First-principles data

AuFe4Zr5 in #123 by r2SCAN meta-GGA → density of states at the Fermi level with spin-orbit coupling 0.74 per eV per atom
Au2P2Sb in #12 by r2SCAN meta-GGA → density of states at the Fermi level with spin-orbit coupling 0.02 per eV per atom